Simulation summary

When neutral tin on the sulfur site (site 9 of 9) in TiSn₄S₉Se (P1) (30-atom cell, chemical potentials of the pure elements) is calculated with optB86b-vdW (remark: doubtful: it includes the strain energy of another functional's geometry), the formation energy E_f is 1.3 eV.

When a selenium-on-sulfur substitution (5-fold site) in MnSbS₂Cl (Pnma) (substituted fraction x = 1/16) is calculated with revPBE0 (remark: not the ground state), the calculated largest energy gap near the Fermi level is 2.847 eV, the calculated electronic gap between occupied and empty levels is 2.847 eV, the net spin magnetisation per cell is 40 Bohr magnetons and the max. atomic spin moment ms is 4.595 Bohr magnetons.

We ran DFT-r2SCAN on I substituting for Se (site 3 of 3) in CdZn2Se3 (Cc) (1 in 18) and found that its unit cell dimension a is 7.198 angstrom, its lattice constant b is 12.52 angstrom, its c-axis length is 7.139 angstrom, its mean distance between the dopant and its 4 nearest neighbours is 2.905 angstrom and its atomic volume change ΔΩ/Ω0 is 2.891 %.

We ran DFT-r2SCAN on a copper-on-nickel substitution in IrNi₂ (I4/mmm) (substituted fraction x = 1/18) and found that its average DOS within approximately ±0.4 eV of the Fermi level is 1.511 states/eV per atom.

We ran DFT-HSE06 on a (001) slab of LuBiO₄ (P2/c) (film thickness 10.8 Å) (remark: doubtful) and found that its surface energy σ is 1.0 J/m².

When a tantalum-on-tungsten substitution (site 1 of 2) in W₄MoN₅ (P-6m2) (substituted fraction x = 1/16) is calculated with DFT-r2SCAN, the substitution energy is -2.5 eV.

We ran DFT-PBEsol on a neutral Si vacancy in MgCu6Si2 (P4/mmm) (36-atom cell) and found that its average DOS within approximately ±0.4 eV of the Fermi level is 0.303 states/eV per atom.

When a neutral In vacancy in Nb2Ru3In (P4/mmm) (24-atom cell) is calculated with DFT-HSE06, the average DOS within approximately ±0.4 eV of the Fermi level is 0.579 states/eV per atom.

When a nanosheet of Ge₂Si₃C₅ (Imm2) (1 monolayer) is calculated with DFT (LDA) (remark: doubtful), the vacuum work function is 4.6 eV.

When Rb₂BaCd₂Se₂S₂ (Cm) is calculated with PET-MAD-S 1.6 (machine-learned potential), the ΔEf is -1.4 eV per atom.

We ran DFT-HSE06 on a slab cut parallel to the (100) plane of Ba₃AuAg₃ (about 11 Å thick, orientation given in the ordered crystal's axes, with zinc in place of the outermost silver) (remark: doubtful: this k-mesh is coarse for a metal) and found that its vacuum work function is 2.4 eV.

When a (100) slab of TlCuF₃ (I4/mcm) (film thickness 8.9 Å) is calculated with HSE12s, the vacuum work function is 6.4 eV.